DFT results

hybrid DFT (HSE06) run on P_Si–H complex near the Si(001)/HfO2 interface, 0.4 Å inside the Si from interface 1, where its top (001) surface meets HfO2 (remark: one site in one model; includes a wider rearrangement of the stack; the passivant doesn't stay bonded at the defect; not checked against measurements) finished: binding energy (positive if bound) relative to interstitial H 7.9 Å into the Si (Fermi level at the VBM of Si) = 0.58 eV